compound; symmetry; system; method; remark; result
a free-standing (101) film of 4 cation layers cut from tetragonal (P42/nmc) Hf0.5Zr0.5O2; -; indexed on a 3.6 × 3.6 × 5.2 Å cell, Hf and Zr in alternate planes, bare; HSE06 on r2SCAN+rVV10 geometries; not checked against measurements; "surface energy (mean of both faces) 1.18 J/m2; total energy relative to the bulk m-phase (P21/c) 538.2 meV per cation; bulk energy of the parent phase with respect to monoclinic P21/c bulk 124.8 meV per cation; magnitude of the vacuum-level step across the film 0.01 eV"
isolated slab with 6 metal-atom layers built from bulk ferroelectric Pca21 ZrO2 in the (001) orientation; -; polar axis along c, 2 H2O adsorbed on each surface and 1 H⁺ transferred from the positive to the negative surface per 27 Å² cell; HSE06 on r2SCAN+rVV10 geometries; not checked against measurements; "surface energy (mean of both faces, relative to the crystal and free H2O at 0 K) -0.11 J/m2; ΔE vs. bulk m-phase (P21/c) and free H2O at 0 K 33.3 meV per cation; bulk energy of the parent phase with respect to monoclinic P21/c bulk 62.7 meV per cation"
free-standing (-101) slab of monoclinic (P21/c) HfO2 with 8 cation layers; -; HF uptake: 3 per 35 Å² per face; one-shot HSE06 on r2SCAN+rVV10 orbitals and geometries; not checked against measurements; "surface energy (mean of both faces, relative to the crystal and free HF at 0 K) -0.92 J/m2; ΔE vs. bulk m-phase (P21/c) and free HF at 0 K -249.0 meV per cation; integral adsorption energy per HF, starting from the uncovered film (negative for exothermic uptake) -1.727 eV"
freestanding (10-10)-oriented film of wurtzite AlN (P63mc, 6 cation layers thick); -; 2×1 slab model with a 31 Å² cross section, 3 HF added to each of its two faces; r2SCAN on r2SCAN+rVV10 geometries; not checked against measurements; "surface energy (mean of both faces, relative to the crystal and free HF at 0 K) -1.59 J/m2; relative energy (bulk P63mc wurtzite plus free HF at 0 K set to zero) -254.5 meV per cation; integral adsorption energy per HF, starting from the uncovered film (negative for exothermic uptake) -2.588 eV"
Ru (ruthenium metal); #194; (2-1-10)-oriented surface, vicinal surface without reconstruction, (10-10) terraces ending in two closely spaced planes, edge termination most favoured by PBEsol, whose most undercoordinated atom is 7-coordinate Ru; RPBE on rescaled PBEsol geometries; not checked against measurements; surface energy 3.11 J/m2
substrate-free alpha-Al2O3 film (R-3c corundum) with (11-20) orientation and 5 layers of cations; -; indices defined for lattice constants 4.8, 4.8, 13.0 Å, nothing adsorbed; r2SCAN+rVV10; not checked against measurements; "surface energy (mean of both faces) 2.53 J/m2; energy relative to the bulk α (corundum, R-3c) phase 561.8 meV per cation; magnitude of the vacuum-level step across the film 0.00 eV"
isolated slab of 2 cation layers cleaved from bulk rutile TiO2 (P42/mnm) along the (101) plane; -; clean surface; HSE06 on r2SCAN+rVV10 geometries; not checked against measurements; "surface energy (mean of both faces) 0.97 J/m2; magnitude of the vacuum-level step across the film 0.00 eV"
NiSi; Pnma; (102) surface, outer planes as cut: Si/Ni/Si/Si at depths of 0.0/0.1/0.3/0.4 Å, axes: 5.2 × 3.4 × 5.6 Å; r2SCAN+rVV10//rev-vdW-DF2; not checked against measurements; surface energy (at mid-range chemical potentials) 2.25 J/m2
6-cation-layer CeO2(100) slab (fluorite, Fm-3m) in vacuum; -; NH3 uptake: 1 per 29 Å² per face; r2SCAN+rVV10; not checked against measurements; "surface energy (mean of both faces, relative to the crystal and free NH3 at 0 K) 1.37 J/m2; energy relative to the bulk cubic (fluorite, Fm-3m) phase and free NH3 at 0 K 420.4 meV per cation; integral adsorption energy per NH3, starting from the uncovered film (negative for exothermic uptake) -1.006 eV"
CoSi; P213; (201) surface, outer planes as cut: Co/Co/Si/Si at depths of 0.0/0.2/0.3/0.6 Å; optB88-vdW//rev-vdW-DF2; not checked against measurements; surface energy 2.56 J/m2